Computed values

Ca3MgS4 (Cmmm) by GW (G₀W₀@r2SCAN) -> calculated smallest direct gap 4.547 eV, median energy of the optical transitions 8.666 eV
MgGeZnSe3 (P3m1) by sX-LDA -> calculated smallest direct gap 1.408 eV
triclinic C₁₀H₆Cl₂N₂S₂ (No. 2), 3 GPa by SCAN+rVV10 -> calculated smallest direct gap 2.429 eV
Cu3N (Pm-3m), +1.6% biaxial strain in the (110) plane by LC-ωPBE -> calculated smallest direct gap 5.636 eV; vs measured: Cu3N (Pm-3m): smallest direct gap = 2.15 eV (film, direct, activated reactive evaporation)
dry ice (carbon dioxide) by N12-SX -> calculated smallest direct gap 8.840 eV
In4SiO8 (C2/m), at 12 GPa by HSE06 -> calculated smallest direct gap 3.238 eV
monoclinic C₆H₆BFO₂ (No. 14) by rev-vdW-DF2 -> calculated smallest direct gap 3.886 eV
tetragonal TiGeO₄ (No. 115), in the HfGeO₄ lattice by PBEsol -> calculated smallest direct gap 1.343 eV
trigonal K₂GeF₆ (potassium hexafluorogermanate) (No. 164), +2.4% (0001) biaxial strain by HSE06@PBE -> calculated smallest direct gap 8.345 eV
orthorhombic Cd₄MgZnSe₄Te₂ (No. 25), 3 GPa by DD-r2SCANH -> calculated smallest direct gap 2.141 eV
triclinic Pb₅SiO₈ (No. 2) by rev-vdW-DF2 -> calculated smallest direct gap 2.092 eV
AlGa3P2As2 (Cm), at 2 GPa by GLLB-SC (remark: doubtful: the result may have an error that comes from the set-up or the analysis) -> calculated smallest direct gap 2.304 eV
tetragonal LiCd₂GaS₄ (No. 82), in the LiCd₂GaSe₄ lattice by HSE06 -> calculated smallest direct gap 2.512 eV
Sc2VAsO8 (Amm2), +2.25% biaxial strain in the (001) plane, other dimensions held by GW (G₀W₀@PBEsol) -> calculated smallest direct gap 5.619 eV, median energy of the optical transitions 9.947 eV
RbAg2AuSe2 (C2/m) by evGW0@r2SCAN -> calculated smallest direct gap 3.057 eV
rock-salt rubidium chloride (No. 225) by HSE06@PBE -> calculated smallest direct gap 6.334 eV; vs measured: band gap = 8.2 eV (NaCl type)